Calculated properties

NaRuF₅ (C2/c, #15) by r2SCAN shifted to the HSE06 gap → refractive index at long wavelengths 1.62, electronic permittivity 2.61, refractive index at 589 nm 1.66, birefringence at long wavelengths 0.082, birefringence at 589 nm 0.140, Abbe number 16
Na₆AtBr₅ (C2/m, #12) by r2SCAN shifted to the HSE06 gap+SOC → refractive index at long wavelengths 1.75, electronic permittivity 3.07, refractive index at 589 nm 1.79, birefringence at long wavelengths 0.000, birefringence at 589 nm 0.000, Abbe number 28
FrNi(SeO₄)₂ (P-1, #2) by r2SCAN+U shifted to the HSE06 gap → refractive index at long wavelengths 1.91, electronic permittivity 3.66, refractive index at 589 nm 2.11, birefringence at long wavelengths 0.232, birefringence at 589 nm 0.431, onset of direct absorption at 1 per μm 2.31 eV
Tl₃YSc₂Te₆ (C2/m, #12) by r2SCAN+rVV10 shifted to the HSE06 gap → refractive index at long wavelengths 3.13, electronic permittivity 9.80, refractive index at 589 nm 3.83, birefringence at long wavelengths 0.108, birefringence at 589 nm 0.037, onset of direct absorption at 1 per μm 1.79 eV
Cs2LiNbS4 (P-1) by r2SCAN+rVV10 shifted to the HSE06 gap → refractive index at long wavelengths 2.10, electronic permittivity 4.41, refractive index at 589 nm 2.22, birefringence at long wavelengths 0.055, birefringence at 589 nm 0.066, Abbe number 11
Cs₂YGaBr₆ (P2₁/c, #14) by r2SCAN+rVV10 shifted to the HSE06 gap → refractive index at long wavelengths 1.87, electronic permittivity 3.51, refractive index at 589 nm 1.93, birefringence at long wavelengths 0.004, birefringence at 589 nm 0.004, Abbe number 20
TlNiF₆ (P-1, #2) by r2SCAN+U shifted to the HSE06 gap → refractive index at long wavelengths 1.74, electronic permittivity 3.04, refractive index at 589 nm 1.80, birefringence at long wavelengths 0.139, birefringence at 589 nm 0.162, Abbe number 14
LiAu2F8 (C2/m) by r2SCAN+rVV10 shifted to the HSE06 gap → refractive index at long wavelengths 2.73, electronic permittivity 7.45, birefringence at long wavelengths 1.069, birefringence at 589 nm 0.946, onset of direct absorption at 1 per μm 1.01 eV, calculated onset above band gap 0.00 eV
SrGa2As2 (P2/m) by r2SCAN shifted to the HSE06 gap → refractive index at long wavelengths 3.37, electronic permittivity 11.3, refractive index at 589 nm 4.07, birefringence at long wavelengths 0.069, birefringence at 589 nm 0.216, onset of direct absorption at 1 per μm 1.20 eV
K₂Cd₂TeO₆ (C2/m, #12) by r2SCAN shifted to the HSE06 gap → refractive index at long wavelengths 1.79, electronic permittivity 3.21, refractive index at 589 nm 1.82, birefringence at long wavelengths 0.072, birefringence at 589 nm 0.080, Abbe number 34
NpGeBr₆ (C2/m, #12) by r2SCAN+rVV10 shifted to the HSE06 gap → refractive index at long wavelengths 2.20, electronic permittivity 4.84, refractive index at 589 nm 2.53, birefringence at long wavelengths 0.228, birefringence at 589 nm 0.767, onset of direct absorption at 1 per μm 2.08 eV
Nd₂B₈O₁₅ (P2/c, #13) by r2SCAN shifted to the HSE06 gap → refractive index at long wavelengths 1.79, electronic permittivity 3.19, refractive index at 589 nm 1.80, birefringence at long wavelengths 0.008, birefringence at 589 nm 0.008, Abbe number 76
KScSeS (R3m, #160) by r2SCAN shifted to the HSE06 gap → refractive index at long wavelengths 2.31, electronic permittivity 5.35, refractive index at 589 nm 2.47, birefringence at long wavelengths 0.163, birefringence at 589 nm 0.235, onset of direct absorption at 1 per μm 3.28 eV
Sn2OF2 (P42/nmc) by r2SCAN shifted to the HSE06 gap → refractive index at long wavelengths 2.15, electronic permittivity 4.64, refractive index at 589 nm 2.27, birefringence at long wavelengths 0.017, birefringence at 589 nm 0.015, Abbe number 13
RbLi2AcBr6 (R-3) by r2SCAN+rVV10 shifted to the HSE06 gap → refractive index at long wavelengths 1.69, electronic permittivity 2.86, refractive index at 589 nm 1.72, birefringence at long wavelengths 0.024, birefringence at 589 nm 0.027, Abbe number 34
C₈H₃NOS₂ (P2₁/c, #14) by r2SCAN+rVV10 shifted to the HSE06 gap → refractive index at long wavelengths 1.96, electronic permittivity 3.85, refractive index at 589 nm 2.04, birefringence at long wavelengths 0.570, birefringence at 589 nm 0.654, Abbe number 16